Calculated properties

rev-vdW-DF2 predicts that the reaction Al(C2H5)2(Cp)* → Al(C2H5)2* + (Cp)* on Al/Ni-terminated NiAl(110) (remark: this method missed its lab check; an adsorbate's ring lies on the surface, and has nearly left its metal; no saddle was found on the path) has an energy of the proposed path's top above the adsorbed reactant of 0.12 eV.
LDA gives a CuInP2S6-type monolayer of CuInP2Se6 (at -2% biaxial strain, relaxed from a polar start, dipole pointing up) (remark: not checked against measurements; another form is lower than the polar one) a theoretical band gap of 1.0 eV.